Within HSE12s, TiNb2N (space group P4/nmm) (on the lattice of HfNb2N) is found to have a lowest optical phonon at the zone centre (negative if imaginary) of 77.98 cm⁻¹.